First-principles data

At the HSE06@PBE level, the (010) surface of gallium niobate [Cmmm] (10.0 Å thin film) shows a calculated smallest direct gap of 3.651 eV.

According to rev-vdW-DF2, the (11-20) surface of wurtzite SiGe [P63mc] (7.9 Å film, hydrogen-capped) has a calculated smallest direct gap of 2.133 eV.

At the HSE06@PBE level, a two-dimensional crystal of lithium hydroxide [P4/nmm] (4-layer-thick film) shows a calculated smallest direct gap of 5.509 eV.

According to PBE+D3(BJ), a two-dimensional crystal of ordered W₀.₂₅Mo₀.₇₅S₂ [Cm] (1 monolayer) has a calculated smallest direct gap of 1.770 eV.

When bulk ZnSe (wurtzite, P63mc) is measured, the band gap is 2.8 eV. According to DFT-LDA, the (10-10) surface of wurtzite zinc selenide (3.4 Å thin film) has a calculated smallest direct gap of 2.306 eV.

Measurements on bulk TiO2 (rutile, P42/mnm) find a smallest direct gap of 3.2 eV. According to optB86b-vdW, the (100) surface of rutile (titanium dioxide) (4.6 Å thin film) has a calculated smallest direct gap of 3.276 eV.

At the PBE+D3(BJ) level, a sheet of BiNbC2 [R3m] (1 layer) shows a calculated smallest direct gap of 1.738 eV.

Experimentally, GaP0.5As0.5 (alloy, F-43m) has a smallest direct gap of 2.04 eV (polycrystal, 1e+17 carriers per cm³, 300 K, electroreflectance). At the DFT-LDA level, CuPt-ordered GaP₀.₅As₀.₅ shows a calculated smallest direct gap of 0.656 eV.